DFT results

According to GGA-PBEsol, Cu₄NaS₄ (space group P-3m1, no. 164) has a formation energy of -0.4 eV/atom.
According to r²SCAN+U, RuMnLaO₆ (space group P312, no. 149) has a largest atomic moment of 2.58 μB, a magnetisation of 0.00 T and a lead of parallel spins over the best other order of -59 meV per magnetic atom.